Computed values

formula & symmetry & method & cell volume per atom [Å^3/atom] \\
\hline
RbKPdBr3Cl & Pm & r2SCAN & 34.5 \\